{"formula": "Au2Zr", "sg": "I4/mmm", "xc": "r2SCAN", "⟨μ_spin(Zr)⟩ including induced moments [Bohr magnetons]": 0.36}
{"formula": "GaPdY", "sg": "Pnma", "xc": "r2SCAN", "calculated Eg [eV]": 0.00}
{"formula": "NpMg2Li3S6", "sg": "C2/m", "xc": "r2SCAN", "calculated minimum vertical gap between the valence and conduction bands [eV]": 0.89, "calculated Eg^SOC [eV]": 0.87}
{"formula": "C13H11N3O2", "sg": "P-1", "xc": "r2SCAN+rVV10", "hole effective mass mh* at 3° from the (100) normal [mₑ]": 2.9, "hole effective mass at 10° from the normal to the ab plane [mₑ]": 4.5, "b-axis hole mass mh,b [mₑ]": 20}
{"formula": "GaCu3Zr2", "sg": "Fmmm", "xc": "r2SCAN", "lightness in the CIE L*a*b* color space": 80, "CIELAB red-green coordinate a*": -1, "b*": 9, "C* (CIELAB color)": 9}
{"formula": "Zr4CaS8", "sg": "R-3m", "xc": "r2SCAN", "spectral width of the hyperbolic regime [eV]": 0.68, "absorptive part ε2 of the interband dielectric function averaged from 800 to 2500 nm": 0.93}
{"formula": "LaMoO4Br", "sg": "Pc", "xc": "r2SCAN", "electron effective mass m* [mₑ]": 4.10}
{"formula": "Zn3Ta4", "sg": "P6/mmm", "xc": "r2SCAN", "maximum ρλ over the transport axes [×10⁻¹⁶ Ω m²]": 21.1}
{"formula": "In4Pd2IrBa", "sg": "R-3m", "xc": "r2SCAN", "absolute value of eQV_zz/h at the palladium nucleus [MHz]": 21.1, "highest zero-field quadrupole resonance frequency of the Pd nuclei [MHz]": 6.32}
{"formula": "NaBC4N4", "sg": "Fd-3m", "xc": "r2SCAN", "E_form [eV per atom]": 0.01}
{"formula": "AuCu4Ni", "sg": "C2/m", "xc": "r2SCAN", "remark": "metallic, and in good metals electrons carry most of the heat", "B/G": 3.38, "longitudinal wave velocity [km s⁻¹]": 4.55, "S-wave velocity VS [km s⁻¹]": 2.10, "average elastic wave velocity vm [km s⁻¹]": 2.36, "Debye temperature (ΘD) [K]": 305, "κph,min [W m-1 K-1]": 0.91}
{"formula": "Nb4Ta5Zr", "sg": "P4/mmm", "xc": "r2SCAN", "maximum ρλ over the transport axes [×10⁻¹⁶ Ω m²]": 14.4}
{"formula": "NiTa2Ge", "sg": "P-1", "xc": "r2SCAN", "elastic stiffness C45 [GPa]": 4.7, "elastic stiffness C46 [GPa]": -2.5, "elastic stiffness C56 [GPa]": -10.0}
{"formula": "Pu2MnNa3Se6", "sg": "C2/m", "xc": "r2SCAN+rVV10", "E_form [eV per atom]": -1.50}
{"formula": "Al2CaBa2Sb4", "sg": "C2/m", "case": "Sb-121 Mossbauer data", "xc": "r2SCAN+rVV10", "mean isomer shift δ with respect to InSb [mm/s]": 0.89}
{"formula": "AlNiZr2", "sg": "P-1", "xc": "r2SCAN", "maximum ρλ over the transport axes [×10⁻¹⁶ Ω m²]": 26.5}
{"formula": "Co3Ga2Ge", "sg": "Cmmm", "xc": "r2SCAN", "shortest Co–Ge distance [Å]": 2.42, "shortest Co–Ga distance [Å]": 2.48}
{"formula": "BaRbPTe4", "sg": "P2_1/m", "xc": "r2SCAN+rVV10", "energy above the hull (EAH) [meV per atom]": 70, "cohesive energy of the solid [eV per atom]": 3.24, "ρ [g/cm³]": 4.72, "ΔEf with SOC [eV per atom]": -0.866}
{"formula": "CuLa4", "sg": "I4/m", "xc": "r2SCAN", "interband part of Im ε(ω) at a photon energy of 0.5 eV": 81, "interband part of Im ε(ω) at a photon energy of 0.75 eV": 55, "interband part of Im ε(ω) at a photon energy of 1 eV": 43, "interband part of Im ε(ω) at a photon energy of 1.25 eV": 38, "interband part of Im ε(ω) at a photon energy of 1.5 eV": 33, "interband part of Im ε(ω) at a photon energy of 2 eV": 23}
{"formula": "C5H3Br2N", "sg": "Pnma", "xc": "r2SCAN+rVV10", "electron effective mass m* [mₑ]": 3.80}
{"formula": "Mg7Sr6H26", "sg": "C2/m", "xc": "r2SCAN", "number of electrons in occupied 1s states per H atom": 1.7, "centre of gravity of the occupied H 1s states with respect to the top of the valence band [eV]": -2.21}
{"formula": "RhPS4", "sg": "P-1", "xc": "r2SCAN+rVV10", "E_form [eV per atom]": -0.37}
{"formula": "C14H14N4O7", "sg": "P21", "xc": "r2SCAN+rVV10 shifted to the HSE06 gap", "calculated E_onset − Eg [eV]": 0.01, "optical absorption edge at 10 μm⁻¹ (direct transitions only) [eV]": 2.87, "optical absorption coefficient for vertical transitions at a wavelength of 589 nm [per μm]": 0.00, "ideal PCE at 0.5 μm absorber thickness (direct transitions only) [%]": 9.5}
{"formula": "IrCa3O6", "sg": "R-3", "xc": "r2SCAN shifted to the HSE06 gap", "calculated E_onset − Eg [eV]": 0.06, "optical absorption edge at 10 μm⁻¹ (direct transitions only) [eV]": 2.43, "optical absorption coefficient for vertical transitions at a wavelength of 589 nm [per μm]": 0.00, "ideal PCE at 0.5 μm absorber thickness (direct transitions only) [%]": 15.3}
{"formula": "Y2PO", "sg": "Pmmn", "xc": "r2SCAN", "optical reflectivity R at 450 nm [%]": 25, "optical reflectivity R at 550 nm [%]": 26, "optical reflectivity R at 633 nm [%]": 20, "optical reflectivity R at 650 nm [%]": 20}
{"formula": "W3TiB4", "sg": "Pmm2", "xc": "r2SCAN", "real part of the dielectric constant at a wavelength of 633 nm": 0.12, "imaginary dielectric function ε2(633 nm)": 18}
{"formula": "TaHfN2", "sg": "Pbcm", "xc": "r2SCAN", "interband part of Im ε(ω) at a photon energy of 3 eV": 10, "interband part of Im ε(ω) at a photon energy of 5 eV": 9.2}
{"formula": "NaCl-type SrTe", "xc": "r2SCAN+rVV10", "electron effective mass m* [mₑ]": 0.36}
{"formula": "VSrP", "sg": "P4/nmm", "xc": "r2SCAN+rVV10", "main component Vzz of the EFG tensor at Sr [×10²¹ V/m²]": -5.09, "asymmetry parameter of the electric field gradient at Sr": 0.00, "absolute value of eQV_zz/h at the strontium nucleus [MHz]": 37.5, "highest zero-field quadrupole resonance frequency of the Sr nuclei [MHz]": 6.25, "main component Vzz of the EFG tensor at V [×10²¹ V/m²]": 0.65, "asymmetry parameter of the electric field gradient at V": 0.00}
{"formula": "Ir3RhLa2Sb4", "sg": "P-4m2", "xc": "r2SCAN", "number of electrons in occupied 5d states per La atom": 2.2, "occupied La 5d band center relative to the Fermi level [eV]": -2.60, "number of electrons in occupied 4f states per La atom": 0.2, "occupied La 4f band center relative to the Fermi level [eV]": -1.84, "number of electrons in occupied 4d states per Rh atom": 8.5, "occupied Rh 4d band center relative to the Fermi level [eV]": -2.61}
{"formula": "Ru2La2B2C", "sg": "C2/m", "xc": "r2SCAN", "lightness in the CIE L*a*b* color space": 71, "CIELAB red-green coordinate a*": 0.00, "b*": -2, "C* (CIELAB color)": 2}
{"formula": "LiAgSn2Br6", "sg": "R3", "xc": "r2SCAN+rVV10", "me* in the ab plane [mₑ]": 1.2, "c-axis electron effective mass [mₑ]": 1.1}